First-principles data

We ran MACE-MPA-0 (machine-learned potential) on ordered Sn$_{0.5}$Ge$_{0.25}$Si$_{0.25}$ in P2$_{1}$/m and found that its heat of formation is 0.09 eV per atom.
When AuBe in P213 is calculated with DFT (LDA), the heat of formation is -0.21 eV per atom.
We ran DFT-PBEsol on HfNb2N3 in I4/mmm and found that its heat of formation is -1.47 eV per atom.
When a sheet of CoCrS2Cl2 is calculated with optB88-vdW, the heat of formation is -0.85 eV per atom.
We ran DFT-PBE on Hf$_{3}$Zr$_{3}$Ge$_{2}$O$_{16}$ in C2 and found that its heat of formation is -2.99 eV per atom.
We ran PBE+U on GdNi$_{9}$Ge$_{2}$ in I4$_{1}$/amd and found that its heat of formation is -0.33 eV per atom.
When LaZnSn in Ima2 is calculated with SevenNet-0 (machine-learned potential) (remark: doubtful: it relaxed to a cell whose proportions differ from the given one's by over 8%), the heat of formation is -0.62 eV per atom.
When Mg$_{2}$GeZn$_{2}$O$_{5}$ in R3m is calculated with MACE-MPA-0 (machine-learned potential), the heat of formation is -1.88 eV per atom.
We ran PET-OMat-S (machine-learned potential) on NiAgCuAl in F-43m and found that its heat of formation is -0.07 eV per atom.
We ran RPBE on HfWZr$_{2}$S$_{8}$ in C2/m (remark: doubtful: it includes the strain energy of another functional's geometry) and found that its heat of formation is -1.18 eV per atom.
We ran SevenNet-0 (machine-learned potential) on Co$_{2}$AgTi in P$\bar{6}$m2 and found that its heat of formation is 0.10 eV per atom.
We ran DFT-r2SCAN on Ta$_{2}$NbN$_{3}$ in Imm2 (Imm2 configuration, 50% heteroatomic pairs) (remark: doubtful: it includes the strain energy of another functional's geometry) and found that its heat of formation is -1.31 eV per atom.
We ran rev-vdW-DF2 on ordered Sn$_{0.5}$Ge$_{0.5}$O in Cmc2$_{1}$ and found that its heat of formation is -1.26 eV per atom.
When ordered Si$_{0.5}$Ge$_{0.5}$ in P3m1 is calculated with DFT-r2SCAN, the heat of formation is 0.03 eV per atom.
We ran PET-MAD-S 1.6 (machine-learned potential) on InBN$_{2}$ in R$\bar{3}$m and found that its heat of formation is 0.85 eV per atom.
When ordered In$_{0.5}$Al$_{0.5}$O in P4/mmm is calculated with vdW-DF-cx, the heat of formation is -1.59 eV per atom.